CoPt7 (Fm-3m) was studied in HISS, where its theoretical E_gap equals 0.00 eV.